DFT results

amorphous HfO2 with 6.7 F per nm², reaction MoO2Cl2 → MoO2Cl* + Cl* (with one of the surface's O pulled off it and onto the Mo in the product's settled form), 1.19 nm² cell, gas at 10 Pa | transition-state theory on ωB97M-V//r²SCAN+rVV10 (remark: r2SCAN+rVV10 missed its lab check on sticking probabilities; one patch of a glass that a learned potential made; the slab has a lower form) | common logarithm of the rate coefficient for the reverse process (per second) at 250 °C 1.9